Calculated properties

- cubic Mo [Im-3m, no. 229], cleavage through a sheet of Li on Mo sites in the (100) plane, 2.52 Li atoms/nm² (1 per 4 primitive surface cells), charge-neutral supercell, cleaved between atomic layers 1.58 Å apart: r2SCAN (remark: not checked against measurements; r2SCAN probably overstates the clean faces' magnetism) change in rigid work of separation per Li atom relative to the pure crystal -2.78 eV, maximum traction under rigid separation 37.8 GPa, relative change in cohesive strength (peak traction) vs. the pure crystal -11.9 %